Formula  Symmetry  System  Functional  Result
HfTa2N  P4/nmm  -  DFT (r2SCAN)  lattice parameter a 3.288 Å; cell length c 11.19 Å
NiPd2Co  Cmmm  Zn substitutional on Ni (Zn_Ni), site fraction 1/8  DFT-PBEsol  lattice parameter a 5.325 Å; lattice constant b 7.208 Å; cell length c 2.655 Å; mean distance between the dopant and its 12 nearest neighbours 2.645 Å; relative change in volume per atom 0.551 %
Ir2YSi2  Cmme  Hf substitutional on Y (Hf_Y), site fraction 1/6  DFT (r2SCAN)  lattice parameter a 5.793 Å; lattice constant b 5.796 Å; cell length c 9.791 Å; mean distance between the dopant and its 16 nearest neighbours 3.137 Å; relative change in volume per atom -1.048 %
NaMo6Se8  R-3  P substituting for Se (next to 4 Mo), 1 in 16  DFT (r2SCAN)  lattice parameter a 9.641 Å; cell length c 11.72 Å; mean distance between the dopant and its 4 nearest neighbours 2.455 Å; relative change in volume per atom -1.685 %